* gas-phase dissociation TeMe(NCO)⁻ → TeMe + NCO⁻: ωB97M-V//ωB97X-D3(BJ) (remark: not checked against measurements) dissociation energy (T = 0 K) 0.44 eV
* clean W(110) surface versus an a-SiO2 surface with 4.1 OH groups per nm², initial uptake of bis(cyclopentadienyl)dimethylhafnium after the inhibitor aniline (100 Pa; a layer with a one-molecule gap in each cell wherever it stays), gas-phase precursor at a pressure of 10 Pa: transition-state theory on optB88-vdW//r2SCAN+rVV10 (no better than guessing on published processes) (remark: r2SCAN+rVV10 missed its lab check on sticking probabilities; first steps on ideal surfaces, not a film's selectivity; one patch of a glass that a learned potential made; the limits are for a further step that takes 1 s or no time; the slab has a lower form; this approach missed its lab check on selectivity; uptake on W(110) is rough) lower limit of log10 of the uptake-rate ratio W(110)/SiO2 at 150 °C -10.3, lower limit of log10 of the uptake-rate ratio W(110)/SiO2 at 250 °C -12.2, lower limit of log10 of the uptake-rate ratio W(110)/SiO2 at 350 °C -13.5, upper limit of log10 of the uptake rate on W(110) over that on SiO2 at 150 °C 0.0, upper limit of log10 of the uptake rate on W(110) over that on SiO2 at 250 °C -0.1, upper limit of log10 of the uptake rate on W(110) over that on SiO2 at 350 °C -0.6
* rhombohedral BaTiO3 [R3m], interstitial B, with the pure elements as reservoirs: HSE (remark: a lower state may be missing; not checked against measurements) E_form (EF at midgap) -1.69 eV, q minimizing the formation energy E_f(q) at EF = Eg/2 above the VBM 3 e, formation energy E_f of the defect with charge +3 for a Fermi level at the top of the valence band -8.12 eV
* O3 adsorbed on Si0.5Ge0.5(100)-(2×1), with one H on each dimer atom, coverage 0.82 per nm², reacted: split into O (on Si) and O2 (on Ge and Si), 1 O-O bond opened: RPBE-D3//r2SCAN+rVV10 (remark: not checked against measurements; one random arrangement of the alloy; other products may be lower) reactive adsorption energy relative to the gas-phase molecule (negative = exothermic) -6.42 eV
* LuNi4Sn [F-43m], r2SCAN lattice parameters and atomic positions: r2SCAN + spin-orbit coupling + Boltzmann transport with a constant relaxation time (remark: the same calculation in r2SCAN missed its lab check on Hall coefficients for a constant mean free path) ordinary Hall effect (OHE) coefficient at 295 K (weak field, negative for electrons) 2.31 ×10⁻¹⁰ m³/C
* amorphous gallium zinc oxide with an atomic Ga:Zn ratio of 1:1, Ga atom (bonded to 5 O; 3.72 Å from the defect) at interstitial H (charge +1; as a hydroxyl; nearest metals Ga at 2.4 Å, Ga at 2.4 Å, Ga at 2.9 Å, Ga at 3.1 Å and Ga at 3.7 Å): r²SCAN (remark: not checked against measurements; a learned potential made the glass; without the cell's charged background, about 0.2 eV higher per unit of positive charge; with the core hole its sign may differ) initial-state contribution to the Ga 1s binding energy shift from the average over Ga atoms in the defect-free film -0.22 eV, initial-state chemical shift of the Ga 1s XPS binding energy from the same atom's defect-free value 0.02 eV
* amorphous InGaZnO_x (In/Ga/Zn molar ratio 4/1/1), O atom (bonded to 3 In and 1 Ga; 3.04 Å from the defect) at interstitial H (charge -1; as a hydroxyl; nearest metals Zn at 2.5 Å, In at 2.8 Å, In at 2.8 Å, Ga at 3.0 Å and Ga at 3.1 Å): HSE06 on r2SCAN geometries (remark: such values missed their lab check; a learned potential made the glass; it may ionize in a larger cell; metals trap two of the electrons, and in HSE06 such forms are almost never as stable as charge +1) C_Q (e²qQ/h) of ¹⁷O -2.07 MHz
* aqueous conversion of [Fe(C4H4O5)(H2O)4]⁺ (octahedral, sextet, ligand bound by 1 alcohol O and 1 carboxyl O, protonated at carboxyl O) to [Fe(C4H5O5)(OH)(H2O)3]⁺ (octahedral, sextet, ligand bound by 1 alcohol OH and 1 carboxyl O, protonated at carboxyl O and coordinated alcohol O), balanced by liquid water; ligand, in any protonation state: L-malate: ωB97M-V/SMD//B3LYP-D4 with no outer waters (remark: not checked against measurements) standard ΔG at 25 °C 14.1 kJ/mol
* Mo(110) + 3.6 F nm⁻² (terrace), etch step *MoO2 + *F → MoO2F(g) (the Mo is an adatom, and takes F from the terrace), 1.12 nm² supercell: rev-vdW-DF2//r2SCAN+rVV10 (remark: not checked against measurements; the open-shell product is less sure) ΔE to the separated products 5.18 eV, E_des(product) 4.41 eV, energy to desorb the gaseous product from its lowest-energy adsorbed form found 5.06 eV
* bare Ru(0001), inhibitor layer of N,N-dimethylaniline (bound by PhNMe2 → C8H10N* + ½ H2), 1.57 nm² cell: optB88-vdW//r2SCAN+rVV10 (remark: r2SCAN+rVV10 missed its lab check on layers' densities and losses) mean reaction energy of the molecules added between 0 and 0.6 per nm² -2.65 eV, mean reaction energy of the molecules added between 0.6 and 1.3 per nm² -2.18 eV, mean reaction energy of the molecules added between 1.3 and 1.9 per nm² -1.27 eV, mean reaction energy of the molecules added between 1.9 and 2.5 per nm² 0.77 eV
* loss of hydrogen to the surface, cyclo[CH2CH2CH2CH2CH]* → cyclo[CH2CH2CH2CHCH]* + H*, on Ni-terminated δ-Ni2Si(100) (axes b < a < c): harmonic transition-state theory on rev-vdW-DF2 (remark: this method missed its lab check on barriers) log10 of the forward rate coefficient in s⁻¹ at 200 °C 13.0, log10 of the forward rate coefficient in s⁻¹ at 300 °C 13.1, log10 of the forward rate coefficient in s⁻¹ at 400 °C 13.1, common logarithm of the rate constant of the back reaction in s⁻¹ per site, at 300 °C and unit coverages 9.1
* tetragonal (P42/nmc) phase of Hf0.5Zr0.5O2 doped with Cd on 3.12% of cation sites, with 1.56% of the O sites vacant for charge compensation, 0 GPa, Zr16Hf15CdO63 quasirandom supercell, single configuration: r2SCAN+rVV10 (remark: not checked against measurements) calculated band gap (counting any defect levels) 4.09 eV
* amorphous gallium zinc oxide with an atomic Ga:Zn ratio of 2:1, Ga atom (neighbours O at 1.81, 1.82, 1.84 and 1.87 Å; nearest metal Ga at 3.04 Å; 6.08 Å from the defect) at an O vacancy holding one H (charge 0; as H on metal; the missing O was bonded to 3 Ga; nearest metals Ga at 1.5 Å, Ga at 2.0 Å, Ga at 2.7 Å, Zn at 2.8 Å and Zn at 3.4 Å): LAK on r2SCAN geometries (remark: not checked against measurements; a learned potential made the glass; the isotropic part lacks core polarization; this form is never the stable one in HSE06) isotropic average Tr(A)/3 of the ⁶⁹Ga hyperfine tensor 73.4 MHz, smallest-magnitude principal value of the ⁶⁹Ga hyperfine tensor 70.0 MHz, principal ⁶⁹Ga hyperfine coupling constant of intermediate magnitude 70.5 MHz, ⁶⁹Ga HFC tensor principal value of greatest magnitude 79.5 MHz
* wurtzite GaN with Gd on 8.33% of the cation sites, (0001) film at -2% biaxial strain, one quasi-random Ga44Gd4N48 cell, lowest unconstrained path found for polarization reversal in 48 formula units: r2SCAN+rVV10 (remark: not checked against measurements) polarisation switching barrier 106.3 meV per formula unit
* Σ27 (115)[1-10] symmetric tilt grain boundary in rock-salt TiN: GGA-PBEsol (remark: not checked against measurements) excess energy of the grain boundary per unit area 2.642 J m⁻²
* elemental silicon (Si), C interstitial defect paired with a substitutional Sb impurity, charge +2, spin 1/2, about Cs symmetry, nucleus: Si with 1 C at 1.85 Å and 3 Si at 2.34 to 2.43 Å, 1.85 Å from the atom with the most spin: HSE (remark: the isotropic part lacks core polarization) ²⁹Si isotropic hyperfine coupling constant 31.3 MHz, ²⁹Si dipolar hyperfine coupling T (A∥ = a_iso + 2T) -0.95 MHz